Calculations on rhombohedral KPrTe<sub>2</sub>(10-14) with a cubic LuPd(110) overlayer with r²SCAN+rVV10 (remark: this method failed a lab check: work of separation) yield a work of separation of 1.22 J/m². With r²SCAN+rVV10, we obtain for cubic ZnS(110) with an orthorhombic Na<sub>2</sub>S<sub>5</sub>(011) overlayer a work of separation of 0.20 J/m², a shortest distance across of 2.54 Å and an interface dipole of -0.50 eV. Calculations on cubic PtSn<sub>2</sub>(110) with an orthorhombic AuSn<sub>4</sub>(110) overlayer with r²SCAN+rVV10 yield a work of separation of 1.13 J/m², a shortest distance across of 2.66 Å and a contact potential of -0.34 eV. With r²SCAN+rVV10, we obtain for Pn-3m Cu2O(110) on F-43m BAs(110) a work of separation of 1.08 J/m², a shortest distance across of 2.10 Å and an interface dipole of -0.39 eV. Calculations on Ce(001)/TiB(210) (FeB structure) with r²SCAN+rVV10 yield a work of separation of 3.11 J/m², a work of adhesion (at most twice the metal's surface energy) of 2.92 J/m², a contact angle of 0 degrees and a spacing of 2.19 Å. Calculations on orthorhombic InS(010) with a tetragonal YSi<sub>2</sub>(103) overlayer with r²SCAN+rVV10 (remark: this method failed a lab check: work of separation) yield a work of separation of 1.14 J/m². Calculations on tetragonal WSi<sub>2</sub>(001) with a fcc Rh(111) overlayer with r²SCAN+rVV10 yield a work of separation of 5.18 J/m², a shortest distance across of 2.27 Å and a contact potential of 0.61 eV. Calculations on trigonal CaCd<sub>2</sub>P<sub>2</sub>(0001) with a rhombohedral GeSb<sub>2</sub>Te<sub>4</sub>(0001) overlayer with r²SCAN+rVV10 yield a work of separation of 0.47 J/m², a shortest distance across of 3.02 Å and an interface dipole of 0.08 eV. Calculations on rhombohedral InF<sub>3</sub>(0001) with a tetragonal BaAu<sub>2</sub>O<sub>4</sub>(110) overlayer with r²SCAN+rVV10 yield a work of separation of 0.98 J/m², a shortest distance across of 1.99 Å and an interface dipole of 0.68 eV. With r²SCAN+rVV10, we obtain for orthorhombic BaZnOS(010) with an orthorhombic OsP<sub>2</sub>(101) overlayer a work of separation of 1.04 J/m², a shortest distance across of 2.30 Å and an interface dipole of 1.07 eV. With r²SCAN+rVV10, we obtain for hexagonal AlN(10-10) with a monoclinic InGa<sub>3</sub>N<sub>4</sub>(010) [wurtzite (11-20)] overlayer a work of separation of 1.83 J/m², a shortest distance across of 1.92 Å and an interface dipole of 0.09 eV. Calculations on tetragonal TaP(101) with a hexagonal LaGa<sub>2</sub>(10-11) overlayer with r²SCAN+rVV10 yield a work of separation of 2.54 J/m², a shortest distance across of 2.66 Å and a contact potential of -1.03 eV.